First-principles data

K5PS (P4/mmm) was studied in PBEsol, where its conduction-band effective mass equals 0.21 m₀.